Computed values

MgAs2P2 (P21/c) by PET-OMat-S (machine-learned potential) → E_f -0.24 eV per atom
HfNi2Ga (110) (Fm-3m), 4.2 Å slab by SevenNet-l3i5 (machine-learned potential) → surface formation energy 1.29 J/m^2
ordered Hg0.2Zn0.8S0.2Te0.8 (11-20) (R3m), 4.3 Å slab by r2SCAN+rVV10 → surface formation energy 0.28 J/m^2
AgCuIn4 (Cccm) by r²SCAN → a 5.496 Å, length of lattice vector b 9.605 Å, lattice constant c 9.527 Å
La2C2O (010) (C2/c), 4.3 Å slab by HSE → theoretical band gap 0.00 eV
Ta5V2C7 (R-3m), point defect W_Ta (site 3 of 3), doped with 6.67% tungsten by DFT-LDA → DOS within ~0.4 eV of EF 0.403 states/eV per atom
Sc3CP (Cmcm) by r2SCAN+D3(BJ) → E_f -1.11 eV per atom
cubic In2O3, point defect Lu_In (site 1 of 2), 1 in every 16 substituted by HSE (remark: doubtful: it includes the strain energy of another functional's geometry) → substitution energy E_sub -4.83 eV